We ran HSE06 on a defect pair of a N atom occupying an O lattice site and a missing O atom in alpha-Al2O3 in R-3c, #167 (charge +2, spin 1/2, about C1 symmetry, nucleus: Al with 4 O at 1.75 to 1.96 Å and 1 N at 1.86 Å, 1.86 Å from the atom with the most spin) (remark: the isotropic part lacks core polarization) and found that its smallest-magnitude principal value of the ²⁷Al hyperfine tensor is -29.7 MHz, its ²⁷Al principal hyperfine constant Aii (middle in magnitude) is -32.5 MHz and its largest-magnitude principal value of the ²⁷Al hyperfine tensor is -33.2 MHz.
We ran HSE06 on Ge on N's site in wurtzite AlN in P63mc (charge +2, spin 3/2, about C3v symmetry, nucleus: Al with 4 N at 1.85 to 1.94 Å and 1 Al at 2.61 Å, 4.63 Å from the atom with the most spin, mean of 3 alike) (remark: the isotropic part lacks core polarization) and found that its smallest-magnitude principal value of the ²⁷Al hyperfine tensor is 2.92 MHz, its ²⁷Al principal hyperfine constant Aii (middle in magnitude) is 3.09 MHz and its largest-magnitude principal value of the ²⁷Al hyperfine tensor is 5.30 MHz.
When an Al atom occupying a Si lattice site in α-quartz O2Si in P3221, #154 (charge 0, spin 1/2, about C1 symmetry, nucleus: Al with 4 O at 1.69 to 1.83 Å, part of the defect, 1.83 Å from the atom with the most spin) is calculated with HSE06 (remark: HSE06, which gave the structure, may spread the hole too far; the isotropic part lacks core polarization), the smallest-magnitude principal value of the ²⁷Al hyperfine tensor is -21.9 MHz, the ²⁷Al principal hyperfine constant Aii (middle in magnitude) is -23.9 MHz and the largest-magnitude principal value of the ²⁷Al hyperfine tensor is -24.4 MHz.